* free-standing rutile (P42/mnm) TiO2(110) slab with 4 cation layers, 2×1 periodicity, 2 × (oxygen exchanged for NH) on each of the two faces per 38 Å² cell: HSE06 on r²SCAN+rVV10 geometries (remark: not checked against measurements; these methods wrongly put other TiO2 phases below rutile) energy relative to the bulk rutile (P42/mnm) phase and free NH3 and H2O at 0 K 390.3 meV per cation